Q: What does r2SCAN+rVV10 give for RhF4 in P21/c?
A: The exfoliation energy (E_exf) is 18.0 meV Å⁻², the exfoliation energy E_exf is 45 meV/atom, the depth of the monolayer valence band maximum below the vacuum level is 8.78 eV and the electron affinity of the monolayer is 8.60 eV.

Task: estimate the r2SCAN+rVV10 result for SnS2 (tin disulfide) in R-3m.
Answer: exfoliation energy (E_exf) 15.4 meV Å⁻², exfoliation energy E_exf 60 meV/atom and exfoliation energy from a more stable stacking 16.0 meV Å⁻²

Q: What does r2SCAN+rVV10 give for Cr1 S4 Te1 in P2/m?
A: The exfoliation energy (E_exf) is 18.8 meV Å⁻², the exfoliation energy E_exf is 70 meV/atom, the N(E_F) of the monolayer is 0.12 per eV per atom and the single-layer band overlap is 0.05 eV.

Q: What does r2SCAN+U+rVV10 give for Cd3MnCl8 in R-3m?
A: The exfoliation energy (E_exf) is 12.2 meV Å⁻², the exfoliation energy E_exf is 51 meV/atom, the depth of the monolayer valence band maximum below the vacuum level is 7.58 eV, the electron affinity of the monolayer is 3.57 eV and the layer height h from lowest to highest nucleus is 2.91 Å.

Task: estimate the r2SCAN+rVV10 result for Mo2 Te6 Ti1 in C2/m.
Answer: exfoliation energy (E_exf) 21.0 meV Å⁻², exfoliation energy E_exf 80 meV/atom, N(E_F) of the monolayer 0.36 per eV per atom, work function W of the 2D sheet 4.87 eV and layer height h from lowest to highest nucleus 3.97 Å

Task: estimate the r2SCAN+rVV10 result for Ba2 Ni1 in P63mc.
Answer: exfoliation energy (E_exf) 33.6 meV Å⁻², exfoliation energy E_exf 191 meV/atom, N(E_F) of the monolayer 1.03 per eV per atom, work function W of the 2D sheet 2.39 eV and layer height h from lowest to highest nucleus 3.23 Å

Q: What does r2SCAN+rVV10 give for B1 F1 Se1 in P3m1?
A: The exfoliation energy (E_exf) is 16.2 meV Å⁻², the exfoliation energy E_exf is 50 meV/atom, the work function difference ΔΦ between the two faces of the monolayer is 1.64 eV and the layer height h from lowest to highest nucleus is 2.25 Å.

Task: estimate the r2SCAN+rVV10 result for Br2 Mo2 S1 in Cmcm.
Answer: exfoliation energy (E_exf) 15.3 meV Å⁻², exfoliation energy E_exf 41 meV/atom, depth of the monolayer valence band maximum below the vacuum level 5.06 eV, electron affinity of the monolayer 3.84 eV and layer height h from lowest to highest nucleus 6.30 Å